Within r²SCAN+D3(BJ)-ATM+SOC, the (110) surface of PtAgCuZn [Pmm2] (11.2 Å film) is found to have a DOS within ~0.2 eV of EF of 0.373 states/eV per atom.
A sheet of Cu2SO4 [Fddd] (1 layer) was studied in r²SCAN+D4, where its ionization potential equals 5.4 eV.
Within GGA-PBEsol, AgCu7PbN3 [Cm, monoclinic] (intermediate pair configuration) (remark: doubtful: the cells may differ in a second way, such as a distortion that only some of them made, so their differences needn't come from the stated change) is found to have a defect pairing energy (negative when pairing is favourable) of -0.925 eV.
TiTaRuCo [P4mm, tetragonal] was studied in GGA-PBEsol, where its lattice parameter along the a axis equals 3.039 Å, its length of lattice vector c equals 6.103 Å, its D_calc equals 11.46 g/cm^3, its mean NN distance equals 2.606 Å and its minimum interatomic distance equals 2.575 Å.
The (010) surface of HfZrSi2 [Pmc21] (10.6 Å film) was studied in PW91, where its WF equals 3.9 eV.
A (100) film of IrCo2Ni (about 10 Å thick ({100} on the underlying tetragonal axes), with Al for the outermost Co) was studied in RPBE, where its WF equals 4.2 eV.
A (111) thin film of YIn3 (slab thickness of about 10 Å) was studied in WC (remark: doubtful), where its DOS within ~0.2 eV of EF equals 0.471 states/eV per atom.
Within GGA-PBE, a (110)-oriented surface of ScHfCo2 [Fm-3m, cubic] (film 4.4 angstroms in thickness) is found to have a surface energy σ of 1.6 J/m2.
Within r²SCAN, Cd2Hg3Se2Te3 [Cm] is found to have a calculated gap between the highest occupied and lowest unoccupied levels of 0.000 eV.
Within GGA-PBEsol, a (010)-oriented surface of HfZrTiN3 [Imm2, orthorhombic] (film 4.4 angstroms in thickness) is found to have a DOS within ~0.2 eV of EF of 0.490 states/eV per atom.
HfPdSi [Pnma, orthorhombic] was studied in SCAN (remark: doubtful: it includes the strain energy of another functional's geometry), where its heat of formation equals -1.0 eV/atom.
Within GGA-PBE, a neutral C vacancy (site 1 of 3) in LiB2C4 [Amm2] (28-atom cell, from the pure elements) (remark: doubtful: it includes the strain energy of another functional's geometry) is found to have an E_f of 2.2 eV.
Within revPBE, a (001)-oriented surface of Co [Fm-3m, cubic] (film 3.5 angstroms in thickness) is found to have a DOS within ~0.2 eV of EF of 1.139 states/eV per atom, a spin polarisation near the Fermi level of -73.98 % and a maximum local spin moment of 1.801 Bohr magnetons.
Within HSE06@PBE, a (11-20)-oriented surface of CdSnMoO6 [P312, trigonal] (film 8.0 angstroms in thickness) is found to have a calculated lowest direct bandgap of 3.501 eV.
Within PBE+D3(BJ), Al_Ga[0] (next to 3 As and 1 P) in Ga2AlP2As [P3m1, trigonal] (24-atom simulation cell) is found to have a calculated max. energy gap near EF of 1.367 eV and a calculated gap between the highest occupied and lowest unoccupied levels of 1.367 eV.
Within LDA, a (001)-oriented surface of m-HfO2 (film 10.3 angstroms in thickness) (remark: doubtful: it includes the strain energy of another functional's geometry) is found to have a surface energy σ of 2.0 J/m2.